Simulation summary

Within rev-vdW-DF2, a sheet of C (R-3m) (1 layer) is found to have a cleavage energy of 0.35 J/m2.
The V_O (q = 0) defect (site 4 of 8) in NbWTi2O8 (Pm, #6) (24-atom cell) was studied in DFT-LDA, where its density of states within about 0.4 eV of the Fermi level equals 0.408 states/eV per atom.